formula, system, theory, remark, gallium-71 quadrupolar coupling C_Q [MHz], quadrupolar asymmetry parameter η_Q
amorphous InGaZnO4, "Ga atom (bonded to 4 O; 3.98 Å from the defect) at an O vacancy holding one H (charge -1; as H on metal; the missing O was bonded to 2 In and 1 Ga; nearest metals Ga at 2.1 Å, Ga at 2.3 Å, In at 2.6 Å, In at 2.8 Å and In at 3.5 Å)", r2SCAN, "such values missed their lab check; a learned potential made the glass; it may ionize in a larger cell; metals trap two of the electrons, and in HSE06 such forms are almost never as stable as charge +1", -11.8, 0.07